Simulation summary

hydroxylated α-cristobalite SiO2(101) (4.9 OH/nm², single silanols), etch step (*O)SiF3 + HCOOH(g) → *OH + SiF3(OCHO)(g) (HCOOH breaking the last Si-O back bond; once the site has reacted with 2 HF), 1.63 nm² surface cell by HSE06-D3(BJ)//r2SCAN+rVV10 (remark: r2SCAN+rVV10 missed its lab check on barriers; a higher saddle may lie on the way; the saddle covers only a later part of the step; the saddle covers only part of the step; the saddle may be that of another motion) → reverse barrier height measured from the adsorbed product state 0.51 eV
4H-SiC, Ru in an interstitial position, spin state with total moment 1 μB for defect charge +1 and 0 μB for defect charge 0, metastable form of the defect at charge 0 by DFT-r2SCAN (remark: one charge is never the lowest (negative U); a lower electronic state was found; such energies were too low in their lab check) → vertical absorption energy for exciting an electron from the defect at charge 0 to the conduction band 1.21 eV, photon energy of vertical emission on hole capture at charge 0, if radiative 1.40 eV, vertical photoionisation energy for hole release from charge state +1 2.60 eV